Calculated properties

| crystal | space group | system | functional | emission width at 300 K (electron capture at charge 0) [eV] |
|---|---|---|---|---|
| Ba3O12SrW2Zn2 | R3m, no. 160 | K_Ba defect, site 3a at 0 0 0.25 | r2SCAN with HSE06 band edges | 0.69 |